Calculations on TiW$_{2}$ (100) (I4/mmm) (11.0 Å slab) with r2SCAN yield a surface formation energy of 3.30 J m⁻².
Calculations on In$_{2}$Al$_{3}$P$_{5}$ (11$\bar{2}$0) (R3m) (6.0 Å slab) with revTPSS (remark: doubtful: it includes the strain energy of another functional's geometry) yield a surface formation energy of 0.78 J m⁻².